Calculated properties

| crystal | symmetry | system | functional | remark | result |
|---|---|---|---|---|---|
| MgLaCuP2 | P3m1 | -1.6% biaxial strain in the (11-20) plane | hybrid DFT (HSE06) | - | theoretical VBM–CBM gap 1.1 eV |
| CO₅Zr₆ | P4/mmm, #123 | - | WC | doubtful: it includes the strain energy of another functional's geometry | heat of formation -2.3 eV/atom |
| Ga₂LaNi₂Sc | P-3m1, #164 | - | DFT (r2SCAN) | - | basal-plane ρe-ph at 300 K 67.26 micro-ohm cm; c-axis ρe-ph at 300 K 106.5 micro-ohm cm; electron-phonon coupling parameter 0.860; electronic mean free path at T = 300 K 2.381 nm |
| wolframite-type MgMoO4 | P2/c | - | MACE-MPA-0 (machine-learned potential) | without LO-TO splitting | highest optical phonon frequency at Γ 838 cm-1 |
| Pb₃S₂Te₂Zn | R3m, #160 | - | DFT (LDA) | doubtful: it includes the strain energy of another functional's geometry | heat of formation -0.3 eV/atom |
| MgCd3Te4 | I-42m | - | DFT (r2SCAN) | - | cell volume per atom 35 Å3/atom |
| IrKS₂ | R3m, #160 | - | hybrid DFT (HSE06) | - | theoretical direct band gap 2.447 eV |
| TaNb2Au6Pb3 | Cmmm | on the lattice of TaNb2Au6Ga3 | PET-OMAD-S (machine-learned potential) | without LO-TO splitting | highest optical phonon frequency at Γ 252 cm-1 |
| AlPSi | R3m, #160 | - | DFT (PBEsol) | - | heat of formation -0.3 eV/atom |
| rutile hafnium oxide | P4₂/mnm, #136 | at 2.5 GPa | hybrid DFT (HSE06) | - | lowest zone-center optical phonon frequency (negative if imaginary) 100.5 cm-1 |
| B₂GeMo₄Sn | P-6m2, #187 | - | PET-MAD-S 1.6 (machine-learned potential) | - | lowest zone-center optical phonon frequency (negative if imaginary) 88.82 cm-1 |
| AgHS | Aem2, #39 | biaxially strained by +0.75% in the (100) plane | HSE06+D3 | - | lowest zone-center optical phonon frequency (negative if imaginary) 49.41 cm-1 |
| InNSc₂Y | P4/mmm, #123 | uniaxial [110] strain of -0.75% | HSE12 | - | lowest zone-center optical phonon frequency (negative if imaginary) 115.1 cm-1 |
| AlNiTi | P6₃/mmc, #194 | - | DFT (r2SCAN) | - | cell volume per atom 14 Å3/atom |
| CuAu-ordered Ga₀.₅Al₀.₅N | P-4m2, #115 | - | hybrid DFT (HSE06) | - | theoretical VBM–CBM gap 4.2 eV |
| CaYPS | R3m | - | DFT (PBEsol) | - | hole conductivity effective mass (directional harmonic mean) 0.407 m0; G_VRH 49.32 GPa; VRH Young's modulus 120.2 GPa; elastic constant C11 137.3 GPa; elastic constant C12 36.06 GPa |